First-principles data

Formula; Space group; System; Functional; Remark; Result
α-Al2O3; R-3c; Cu-La pair (Cu_i–La_Al), charge 0, spin 1/2, about C1 symmetry, nucleus: O with 4 Al at 1.85 to 1.99 Å, 2.4 Å from the atom with the most spin; r²SCAN on HSE06 geometries; this charge is never the stable one; "quadrupolar coupling constant χ of oxygen-17 2.31 MHz; spin-up minus spin-down electron count in the atom's Voronoi cell 0.056 electrons"
monoclinic ZrO2; P21/c; Ga on Zr's site next to Ge on Zr's site, charge 0, spin 1/2, about C1 symmetry, nucleus: O with 1 Ge at 1.88 Å and 1 Zr at 2.37 Å, with the most spin; r²SCAN on HSE06 geometries; a lower, rearranged state exists; "quadrupolar coupling constant χ of oxygen-17 9.25 MHz; spin-up minus spin-down electron count in the atom's Voronoi cell 0.561 electrons"
baddeleyite-type HfO2; -; Zr-Nb pair (Zr_Hf–Nb_Hf), charge 0, spin 1/2, about C1 symmetry, nucleus: O with 1 Nb at 2.00 Å and 2 Hf at 2.07 to 2.13 Å, 2.0 Å from the atom with the most spin; HSE06; the sign means little, as η is near 1; "quadrupolar coupling constant χ of oxygen-17 1.49 MHz; asymmetry parameter of the electric-field-gradient (EFG) tensor 0.94"
β-Ga2O3; C2/m; Li on Ga's site next to a vacancy of O, charge +2, spin 1, on the Ga site with 4 O at a mean 1.84 Å and the O site with 3 Ga at a mean 1.91 Å, about Cs symmetry, nucleus: O with 3 Ga at 1.86 to 2.02 Å, 2.5 Å from the atom with the most spin, mean of 2 alike; r²SCAN on HSE06 geometries; -; "quadrupolar coupling constant χ of oxygen-17 2.06 MHz; spin-up minus spin-down electron count in the atom's Voronoi cell 0.187 electrons"